First-principles data

* LiMg6Ga2AlTe9 (space group Cm, No. 8), gap: HSE06, wavelength: 589, thickness: 500: r²SCAN with spin-orbit coupling, by independent particles and with the shift to HSE06's gap, at long wavelengths long-wave refractive index by independent particles with spin-orbit coupling 2.50, long-wave birefringence by independent particles with spin-orbit coupling 0.196
* K2CuCdSiAs3 (space group Pm, No. 6), gap: HSE06, wavelength: 589, thickness: 500: r²SCAN with spin-orbit coupling, by independent particles and with the shift to HSE06's gap, at long wavelengths long-wave refractive index by independent particles with spin-orbit coupling 2.94, long-wave birefringence by independent particles with spin-orbit coupling 1.343
* InS (space group P63/mmc), gap: HSE06, wavelength: 589, thickness: 500: r²SCAN with spin-orbit coupling, by independent particles and with the shift to HSE06's gap, at long wavelengths long-wave refractive index by independent particles with spin-orbit coupling 2.57, long-wave birefringence by independent particles with spin-orbit coupling 0.127
* ZnGa4Se5 (space group P-3m1, No. 164), gap: HSE06, wavelength: 589, thickness: 500: r²SCAN with spin-orbit coupling, by independent particles and with the shift to HSE06's gap, at long wavelengths long-wave refractive index by independent particles with spin-orbit coupling 2.59, long-wave birefringence by independent particles with spin-orbit coupling 0.071
* Ca2Bi2O7 (space group Imma, No. 74), gap: HSE06, wavelength: 430, thickness: 400: r²SCAN with spin-orbit coupling, by independent particles and with the shift to HSE06's gap, at long wavelengths long-wave refractive index by independent particles with spin-orbit coupling 2.14, long-wave birefringence by independent particles with spin-orbit coupling 0.016